optB88-vdW predicts that SnReS4 (P3m1) has a density of states within about 0.2 eV of the Fermi level of 0.338 states/eV per atom.
HSEsol gives Ba2CoPtN (P4/mmm) (remark: not the ground state; doubtful) a density of states within about 0.2 eV of the Fermi level of 0.309 states/eV per atom, a shear modulus (Hill average) of 30.90 GPa, a Young's modulus (Hill average) of 81.97 GPa, an elastic constant C11 of 127.6 GPa, an elastic constant C12 of 40.95 GPa and an elastic constant C13 of 33.04 GPa.
mBEEF predicts that a 2D sheet of Nb2S3Te (+1.6% uniaxial strain along a shortest lattice vector, other dimensions held) has a density of states within about 0.2 eV of the Fermi level of 0.698 states/eV per atom, an energy relative to the unstrained cell of 1.884 meV/atom and a uniaxial stress, positive in tension of 1.367 N/m.
r²SCAN-L gives LaPtIn4Ga2 (P4/mmm) (+3% biaxial strain in the (001) plane) a density of states within about 0.2 eV of the Fermi level of 0.363 states/eV per atom.
vdW-DF-cx predicts that GeSe (germanium selenide) (P6_3/mmc) (at 0.5 GPa) has a density of states within about 0.2 eV of the Fermi level of 0.126 states/eV per atom.
rev-vdW-DF2 predicts that Ni3Se4 (trinickel tetraselenide) (R-3m) (on the lattice of Pt3Se4) has a density of states within about 0.2 eV of the Fermi level of 0.573 states/eV per atom.
HSE06 gives Sn5C4O (Immm) (-1.5% biaxial strain in the (001) plane) a density of states within about 0.2 eV of the Fermi level of 0.115 states/eV per atom, an energy relative to the unstrained cell of 6.517 meV/atom and a mean in-plane stress, positive in tension of -5.238 GPa.
r2SCAN predicts that Y3ZrO (Pm-3m) has a density of states within about 0.2 eV of the Fermi level of 1.220 states/eV per atom, a shear modulus (Hill average) of 30.46 GPa, a Young's modulus (Hill average) of 80.70 GPa, an elastic constant C11 of 92.86 GPa, an elastic constant C12 of 68.68 GPa and an elastic constant C44 of 55.50 GPa.
LAK gives ScRh4In3 (Pmmm) (+3% uniaxial strain along [010]) a density of states within about 0.2 eV of the Fermi level of 0.315 states/eV per atom.
r²SCAN+rVV10 gives ZrFeSi (P4/nmm) (on the lattice of LuFeSi) a density of states within about 0.2 eV of the Fermi level of 0.389 states/eV per atom.
TM predicts that TaAg3 (P-6m2) has a density of states within about 0.2 eV of the Fermi level of 0.497 states/eV per atom and a mean Fermi velocity of 5.957 10⁵ m/s.
MS2 predicts that CrCo (P-6m2) has a density of states within about 0.2 eV of the Fermi level of 1.198 states/eV per atom and a mean Fermi velocity of 3.099 10⁵ m/s.
v2-sregTM gives HfZrTiTe6 (Cm) (+2% uniaxial strain along [010], other dimensions held) a density of states within about 0.2 eV of the Fermi level of 0.317 states/eV per atom.
r2SCAN predicts that Ta2V3N5 (P-6m2) has a density of states within about 0.2 eV of the Fermi level of 0.078 states/eV per atom.
PBEsol gives Hf3Mn2Pd (P4/mmm) (-2% biaxial strain in the (110) plane) a density of states within about 0.2 eV of the Fermi level of 0.537 states/eV per atom, an energy relative to the unstrained cell of 11.39 meV/atom and a mean in-plane stress, positive in tension of -5.726 GPa.
r2SCAN predicts that Ti2TaGe3 (Cmmm) has a density of states within about 0.2 eV of the Fermi level of 0.508 states/eV per atom.